Calculated properties

r²SCAN gives trigonal C1 O2 Zr6 [P-31m, #162] a volume of 16.2 Å³/atom.
DD-r2SCANH with spin-orbit coupling gives orthorhombic As1 Ge1 Li1 Te1 [Pca21, #29] an excess of the least direct gap over the band gap by DD-r2SCANH of 0.34 eV.
r²SCAN gives monoclinic Cu3 Ga1 In2 Se6 [C2, #5] a magnetic moment of 0.00 μB/atom.
r²SCAN gives a (0001)-oriented surface of MAX-phase Cr2AlC (remark: on the Cr side of (0001), next to Cr) a barrier to splitting adsorbed H2O in r2SCAN of 0.44 eV, a transition-state energy for splitting H2O in r2SCAN of -0.501 eV and an energy of H2O's fragments side by side in r2SCAN of -2.52 eV.
r²SCAN predicts that rhombohedral Ga1 Ni2 O6 Sb1 [R3, #146] has a bulk modulus of 204 GPa.
r2SCAN+rVV10 predicts that triclinic Li7 Nb1 O6 [P1, #1] has a volume of 8.9 Å³/atom.
r²SCAN gives Fe47NiGe16 [I4/mmm] a density of 8.12 g/cm³, an energy above competing phases of 5 meV/atom, a cohesive energy of 4.54 eV/atom and a states at Fermi level of 0.37 per eV per atom.
r²SCAN predicts that tetragonal Be1 Cu2 Ge1 Se4 [I-42m, #121] has a shear modulus of 35 GPa and a Young's modulus of 90 GPa.
r2SCAN+rVV10 predicts that Sc2Mn4Al3C3 [C2/c] (remark: the magnetic order is undecided) has a magnetic moment of 0.11 μB/atom.
r²SCAN gives a (100)-oriented surface of tetragonal Hg1 K2 Sn1 Te4 [I-42m, #121] an ionization potential of 5.50 eV.
rev-vdW-DF2 gives MgIn2Se4 [R-3m] a density of 4.89 g/cm³ and an energy above competing phases of -11 meV/atom.
GGA-PBEsol gives the (001) surface of Hf3Co [Cmcm] (no spin) a surface energy of 2.06 J/m2.
r²SCAN predicts that hexagonal Li5 Mg1 Pb3 [P63/mcm, #193] has a magnetic moment of 0.00 μB/atom.
HSE predicts that rhombohedral As1 Sb3 Te3 [R3m, #160] has a calculated band gap of 0.00 eV.
r²SCAN gives triclinic Au1 Hf12 O32 Sn3 [P1, #1] a volume of 12.2 Å³/atom.
r2SCAN+rVV10 predicts that monoclinic Li2 Se3 Sn2 [C2/m, #12] has a bulk modulus of 26 GPa.